First-principles data

| Formula | Symmetry | System | Theory | Remark | Result |
|---|---|---|---|---|---|
| the gas-phase reaction BMe2(dmae) → BMe2 + dmae | - | dmae: 2-dimethylaminoethoxo | PBE0-D3(BJ) | - | B-O distance to the leaving ligand in the reactant 1.460 Å; B-N distance to the leaving ligand in the reactant 1.722 Å; total Wiberg-Mayer bond order to the leaving ligand 1.48; Bader charge on the leaving ligand in the reactant -0.73 e; electronic dissociation energy to unrelaxed fragments 649 kJ/mol |
| aluminum–tellurium neutral-atom pair in isolation | - | lowest-energy state found, with respect to the isolated atoms | scalar-relativistic r²SCAN | not checked against measurements | interaction energy (1.1 Å apart) 75.58 eV; interaction energy (1.2 Å apart) 51.08 eV; interaction energy (1.3 Å apart) 34.68 eV; interaction energy (1.4 Å apart) 23.21 eV; interaction energy (1.5 Å apart) 14.95 eV; interaction energy (1.6 Å apart) 8.968 eV |
| D022 Al3V | I4/mmm | r2SCAN structure | HSE06 | its Fermi surface is small, so slight doping could change this greatly | product ρλ of resistivity and mean free path (constant mean free path, along a) 199 ×10⁻¹⁶ Ω m²; product ρλ of resistivity and mean free path (constant mean free path, along c) 111 ×10⁻¹⁶ Ω m²; product ρλ of resistivity and mean free path (constant mean free path, from the conductivity's mean over directions) 158 ×10⁻¹⁶ Ω m² |
| bare monoclinic WO3(001) | - | ordered monolayer of the thiol C12H23F3S (R-SH → RS* + H*, R = 12,12,12-trifluorododecyl, H* on a surface anion), 3.69 molecules per nm², 2 per cell | rev-vdW-DF2 | this kind of calculation missed its lab check; such tilts were far too large; protons moved, so the layer isn't quite the equation's product | mean tilt of the tails from the surface normal 47 degrees |
| the gas-phase dissociative ionization e⁻ + RuCpMe(CO) → RuCp(CO)⁺ + CH3 + 2 e⁻ | - | - | ωB97M-V//ωB97X-D3(BJ) | not checked against measurements | thermochemical threshold energy at 0 K 8.88 eV |
| gas-phase dissociation SnEt3 → SnEt2 + C2H5 | - | - | B2GP-PLYP-D3(BJ)//ωB97X-D3(BJ) | not checked against measurements | bond dissociation energy at 0 K 1.47 eV |
| amorphous Al2O3 surface with OH at an areal density of 7.2 nm⁻² | - | Si atom (bonded to 2 Cl, and to O of the surface) of intact adsorbed SiCl2, areal coverage of 0.90 per square nanometer | r²SCAN on r²SCAN+rVV10 geometries | one small patch, and a learned potential made the glass; the surface is metastable, as it has a lower form; at best metastable, as a reacted form is lower; a bond of the surface opens | Bader charge of Si (ground state) 1.58 e; Bader charge of Si (with the core hole, counting its charge) 1.55 e; adsorbate's gain of Bader electrons with the core hole (which overstates the charge transfer) 0.29 |
| dissociative attachment of a free electron to InF2Br (gas phase, products InF2⁻ and Br) | - | - | B2GP-PLYP-D3(BJ)//ωB97X-D3(BJ) | not checked against measurements | thermochemical threshold energy at 0 K -0.10 eV |